| crystal | symmetry | theory | result |
|---|---|---|---|
| UKCsS3 | C2/c | r2SCAN+rVV10 | quadrupole coupling size (K) 2.39 MHz; highest NQR line (K) 1.25 MHz |
| ZnRuNiNb | I-4m2 | r²SCAN | quadrupole coupling size (Ni) 0.991 MHz; highest NQR line (Ni) 0.496 MHz; field gradient Vzz (Ru) 1.57 ×10²¹ V/m²; field gradient's asymmetry (Ru) 0.00; quadrupole coupling size (Ru) 17.4 MHz; highest NQR line (Ru) 5.23 MHz |
| Au3Ni2La | Imm2 | r²SCAN | quadrupole coupling size (Ni) 5.12 MHz; highest NQR line (Ni) 2.61 MHz |
| C12H11ClN2O8 | C2/c | r2SCAN+rVV10 | quadrupole coupling size (Cl) 0.484 MHz; highest NQR line (Cl) 0.251 MHz |
| gadolinium oxide bromide | P4/nmm | r2SCAN+rVV10 | quadrupole coupling size (O) 0.458 MHz; highest NQR line (O) 0.137 MHz; field gradient Vzz (Br) -6.71 ×10²¹ V/m²; field gradient's asymmetry (Br) 0.00; quadrupole coupling size (Br) 50.1 MHz; highest NQR line (Br) 25.0 MHz |
| ZnPt2Mg | P4/mmm | r²SCAN | quadrupole coupling size (Zn) 4.84 MHz; highest NQR line (Zn) 1.45 MHz |
| Pt4ScSr2Si3 | P-4m2 | r²SCAN | quadrupole coupling size (Sc) 16.4 MHz; highest NQR line (Sc) 3.51 MHz |
| C7H15BrN2O | P21 | r2SCAN+rVV10 | quadrupole coupling size (Br) 32.3 MHz; highest NQR line (Br) 16.9 MHz |
| Pd14VMg | P4/mmm | r²SCAN | quadrupole coupling size (V) 1.50 MHz; highest NQR line (V) 0.322 MHz |
| NiCuF6 | R-3 | r2SCAN+U | quadrupole coupling size (Ni) 61.2 MHz; highest NQR line (Ni) 30.6 MHz; field gradient Vzz (F) 18.0 ×10²¹ V/m²; field gradient's asymmetry (F) 0.18 |
| AlNb14Ta | P4/mmm | r²SCAN | quadrupole coupling size (Al) 0.265 MHz; highest NQR line (Al) 0.079 MHz |
| BaLaCoTaO6 | Cm | r2SCAN+U | quadrupole coupling size (La) 36.5 MHz; highest NQR line (La) 7.73 MHz; field gradient Vzz (Co) 9.95 ×10²¹ V/m²; field gradient's asymmetry (Co) 0.04; quadrupole coupling size (Co) 101 MHz; highest NQR line (Co) 21.7 MHz |
| GaRbCl3 | P2_1/c | r2SCAN+rVV10 | quadrupole coupling size (Ga) 39.2 MHz; highest NQR line (Ga) 19.9 MHz |
| magnesium rubidium phosphate | Pnma | r²SCAN | quadrupole coupling size (Mg) 2.73 MHz; highest NQR line (Mg) 0.755 MHz; field gradient Vzz (P) -0.29 ×10²¹ V/m²; field gradient's asymmetry (P) 0.79 |
| MgBa2F6 | P2_1/c | r²SCAN | quadrupole coupling size (Mg) 3.67 MHz; highest NQR line (Mg) 1.05 MHz |
| Al2CuRu | P4/mmm | r²SCAN | quadrupole coupling size (Cu) 25.9 MHz; highest NQR line (Cu) 13.0 MHz; field gradient Vzz (Al) 0.08 ×10²¹ V/m²; field gradient's asymmetry (Al) 0.00; quadrupole coupling size (Al) 0.278 MHz; highest NQR line (Al) 0.083 MHz |
| CaNaK2I5 | Cmc2_1 | r2SCAN+rVV10 | quadrupole coupling size (Ca) 0.878 MHz; highest NQR line (Ca) 0.175 MHz |
| Bi2SrSe4 | Cmcm | r2SCAN+rVV10 | quadrupole coupling size (Bi) 129 MHz; highest NQR line (Bi) 21.6 MHz |
| Ni4NaS2 | Cmmm | r²SCAN | quadrupole coupling size (S) 1.77 MHz; highest NQR line (S) 0.886 MHz |
| KMgBi | P4/nmm | r2SCAN+rVV10 | quadrupole coupling size (Mg) 0.810 MHz; highest NQR line (Mg) 0.243 MHz; field gradient Vzz (Bi) 6.39 ×10²¹ V/m²; field gradient's asymmetry (Bi) 0.00; quadrupole coupling size (Bi) 65.2 MHz; highest NQR line (Bi) 10.9 MHz |
| AlCoO3 | R-3 | r2SCAN+U | quadrupole coupling size (Al) 2.56 MHz; highest NQR line (Al) 0.767 MHz; field gradient Vzz (O) -6.64 ×10²¹ V/m²; field gradient's asymmetry (O) 0.09; quadrupole coupling size (O) 4.11 MHz; highest NQR line (O) 1.23 MHz |
| Ga3CuAs2Te2 | P-4m2 | r2SCAN+rVV10 | quadrupole coupling size (As) 10.6 MHz; highest NQR line (As) 5.54 MHz; field gradient Vzz (Te) -31.7 ×10²¹ V/m²; field gradient's asymmetry (Te) 0.42 |
| Ga3In4ZnBa2 | P-4m2 | r²SCAN | quadrupole coupling size (Zn) 12.4 MHz; highest NQR line (Zn) 3.71 MHz |
| C14H8Br2F2O2 | P2_1/c | r2SCAN+rVV10 | quadrupole coupling size (Br) 550 MHz; highest NQR line (Br) 275 MHz; field gradient Vzz (F) 27.7 ×10²¹ V/m²; field gradient's asymmetry (F) 0.07 |